DFT results

| Compound | Space group | Theory | Result |
|---|---|---|---|
| Cs<sub>3</sub>TlGa<sub>4</sub>Te<sub>8</sub> | P2 | r2SCAN | volumetric mass density 4.89 g/cm³; atomisation energy per atom 2.86 eV per atom |
| Cd<sub>2</sub>Sn<sub>7</sub>Te<sub>10</sub> | R-3m | r2SCAN | volumetric mass density 6.11 g/cm³; E<sub>hull</sub> (compound itself excluded from the hull) 40 meV/atom; atomisation energy per atom 2.79 eV per atom; density of states at the Fermi energy 0.39 per eV per atom |
| Fe5GaGe2 | I4/mmm | r2SCAN | volumetric mass density 7.98 g/cm³; E<sub>hull</sub> (compound itself excluded from the hull) 104 meV/atom; atomisation energy per atom 4.23 eV per atom; density of states at the Fermi energy 0.54 per eV per atom |
| LaIr<sub>2</sub>Si<sub>2</sub> | I4/mmm | r2SCAN+rVV10 | volumetric mass density 11.00 g/cm³; E<sub>hull</sub> (compound itself excluded from the hull) -87 meV/atom; atomisation energy per atom 6.93 eV per atom; density of states at the Fermi energy 0.32 per eV per atom |
| TmNb<sub>3</sub>MoS<sub>8</sub> | P6<sub>3</sub>/mmc | r2SCAN | volumetric mass density 5.25 g/cm³; E<sub>hull</sub> (compound itself excluded from the hull) 25 meV/atom |
| Ir<sub>3</sub>CuSn<sub>4</sub> | Pmn2<sub>1</sub> | r2SCAN | volumetric mass density 11.94 g/cm³; E<sub>hull</sub> (compound itself excluded from the hull) 39 meV/atom; atomisation energy per atom 4.99 eV per atom; density of states at the Fermi energy 0.46 per eV per atom |
| Sc<sub>6</sub>Hf<sub>7</sub>Ti<sub>3</sub>AsTe<sub>31</sub> | P3m1 | r2SCAN | volumetric mass density 6.38 g/cm³; E<sub>hull</sub> (compound itself excluded from the hull) 56 meV/atom; atomisation energy per atom 4.24 eV per atom; density of states at the Fermi energy 0.30 per eV per atom |
| LiMg<sub>2</sub>AlTe<sub>4</sub> | I-42m | r2SCAN | volumetric mass density 3.84 g/cm³; E<sub>hull</sub> (compound itself excluded from the hull) 4 meV/atom; atomisation energy per atom 3.16 eV per atom |